DFT-r2SCAN predicts that Cu4P3Te4 in No. 2 has a formation energy per atom of -0.1 eV atom⁻¹.
DFT-PBEsol predicts that the Ta-Mo-Co-Al compound TaMoCo3Al3 in No. 25 has a formation energy per atom of -0.2 eV atom⁻¹.
DFT-PBEsol gives Sr2ScO3F in P4/nmm a formation energy per atom of -3.3 eV atom⁻¹.
r²SCAN+rVV10 predicts that C16H11IO in No. 1 has a formation energy per atom of -0.1 eV atom⁻¹.